compound; case; functional; remark; result
CH2CH(a) → CH2C(a) + H(a) on the Si-terminated (10-12) face of NbSi2; -; r²SCAN+rVV10//rev-vdW-DF2; "the same calculation in rev-vdW-DF2 missed its lab check; the barrier may be far too high, as the path may not begin at the reactant's lowest pose"; activation energy from the adsorbed reactant 0.93 eV
elementary step CH3CH2OH* + * → CH2CH2OH* + H* on Ni(111); -; RPBE//rev-vdW-DF2; not checked against measurements; ΔEr (each adsorbed species calculated separately) 0.47 eV
amorphous InGaO_x (In/Ga = 3/1); "O atom (of those within 4 Å) whose 1s level changes most at an O vacancy holding one H (charge -1; with two electrons trapped on metals)"; HSE06 on r²SCAN geometries; "such values missed their lab check; a learned potential made the glass; most sites may ionize in a larger cell; some sites include a lasting rearrangement of the glass; most sites are probably less stable than at charge +1"; "site-averaged magnitude of C_Q for ¹⁷O (9 sites) 4.29 MHz; minimum absolute nuclear quadrupole coupling constant C_Q of oxygen-17 among 9 sites 2.41 MHz; highest absolute value of C_Q(¹⁷O) across 9 sites 6.00 MHz; 1σ width of the distribution of oxygen-17 quadrupolar coupling (C_Q) magnitudes over 9 sites 1.28 MHz; average magnitude of C_Q = e²qQ/h for ¹⁷O over the 4 sites with a bonding environment of 2 In and 1 Ga 4.64 MHz; size of the quadrupole coupling C_Q of ¹⁷O (mean over the 4 sites where it's bonded to 3 In) 4.42 MHz"
Al2O3/SiO2 on Si(001); "O atom (bonded to 3 Al at 1.76 to 1.88 Å; 3.8 Å into the amorphous Al2O3 from the SiO2/Al2O3 interface nearest the channel's lower face) in a stack"; DFT-HSE06; one small model of the interface; ground-state IAO charge of O -0.90 e